Simulation summary

compound; symmetry; case; theory; remark; result
Td-niobium iridium tetratelluride; Pmn2_1; r2SCAN-relaxed structure, a < b < c; DFT-HSE06; "without dispersion, so weakly bound layers or chains may lie too far apart; its Fermi surface is small, so slight doping could change this greatly; this method found a gap on its coarse mesh, which may be false"; "product ρλ of resistivity and mean free path (constant mean free path, along a) 144 ×10⁻¹⁶ Ω m²; product ρλ of resistivity and mean free path (constant mean free path, along b) 2630 ×10⁻¹⁶ Ω m²; product ρλ of resistivity and mean free path (constant mean free path, along c) 1350 ×10⁻¹⁶ Ω m²; product ρλ of resistivity and mean free path (constant mean free path, from the conductivity's mean over directions) 371 ×10⁻¹⁶ Ω m²"
Sr2Au6Zn3; R-3c; r2SCAN structure; r2SCAN+SOC; -; "product ρλ of resistivity and mean free path (constant mean free path, along a) 19.5 ×10⁻¹⁶ Ω m²; product ρλ of resistivity and mean free path (constant mean free path, along c) 20.1 ×10⁻¹⁶ Ω m²; product ρλ of resistivity and mean free path (constant mean free path, from the conductivity's mean over directions) 19.7 ×10⁻¹⁶ Ω m²"
gamma-zirconium monohydride; -; relaxed using the r2SCAN functional; r2SCAN+SOC; -; "product ρλ of resistivity and mean free path (constant mean free path, along a) 20.6 ×10⁻¹⁶ Ω m²; product ρλ of resistivity and mean free path (constant mean free path, along c) 8.53 ×10⁻¹⁶ Ω m²; product ρλ of resistivity and mean free path (constant mean free path, from the conductivity's mean over directions) 14.0 ×10⁻¹⁶ Ω m²"
B20 RhGe; P213; r2SCAN structure; DFT-PBEsol; -; product ρλ of resistivity and mean free path (constant mean free path) 59.2 ×10⁻¹⁶ Ω m²